DFT results

We ran GGA-PBEsol on the (101̄0) surface of RuB in P6₃/mmc, no. 194 (film thickness 9.8 Å) and found that its surface energy γ is 2.41 J/m^2. When the (112̄0) surface of AuTi₄AsN₂ in P6̄m2, no. 187 (film thickness 6.1 Å) is calculated with rev-vdW-DF2 (remark: doubtful: it includes the strain energy of another functional's geometry), the surface energy γ is 2.02 J/m^2. We ran HSE on the (112̄0) surface of Sn₂Zn₂CaBa in P3̄m1, no. 164 (film thickness 4.7 Å) (remark: doubtful: it includes the strain energy of another functional's geometry) and found that its surface energy γ is 0.68 J/m^2. We ran HISS on the (10-11) surface of RaAs2O6 in P-31m (7.0 Å film) (remark: doubtful: it includes the strain energy of another functional's geometry) and found that its surface energy γ is 0.37 J/m^2.